Computed values

C14 Laves phase Cu₃Mg₂Si, (101̄0) surface, 4.3 Å thick film by AM05 → work function 3.39 eV
trigonal ordered GaTe₀.₂₅Se₀.₇₅ (space group P3m1), Bi dopant on a Te site (Bi_Te), substitution level 1/4 by PBE+D3(BJ) (remark: doubtful: the moment doesn't fit the electron count, so bands are partly filled on this k-mesh) → net spin moment of the cell 0.556 μB, largest spin moment on one atom 0.101 μB
monoclinic InAl₂B₃N₆ (space group Cm) by MACE-MPA-0 (machine-learned potential) → shear modulus (Hill average) 67.44 GPa, Young's modulus (Hill average) 177.5 GPa, highest zone-centre vibration of the computed cell 1024 cm⁻¹, energy of mixing from AlBN2 and InBN2 in the Cm structure 2.296 meV/atom
tetragonal lanthanum aluminate (LaAlO₃) (space group I4/mcm), neutral missing Al atom (v_Al), cell size N_atoms = 40 by GGA-PBE → calculated widest gap near the Fermi level 3.530 eV, calculated gap between filled and empty levels 0.000 eV; vs expt.: undoped LaAlO3 (amorphous): band gap 5.6 eV
L11 PtCu (space group R-3m) by GGA-PBEsol → density of states within about 0.4 eV of the Fermi level 0.504 states/eV per atom
rhombohedral cadmium chloride (CdCl₂) (space group R3̄m), ultrathin sheet, layer count 3 by r2SCAN+D3(BJ) → ionization energy 8.36 eV
orthorhombic NbCr₄TaC₆ (space group Pmmm) by GGA-PBEsol → formation energy -0.09 eV/atom
trigonal CdInSrSb₂ (space group P3m1), Sn dopant on a Sb site (Sn_Sb) (next to 1 Cd and 3 In), 25% Sn doping by PBEsol+D3(BJ) → density of states within about 0.4 eV of the Fermi level 0.248 states/eV per atom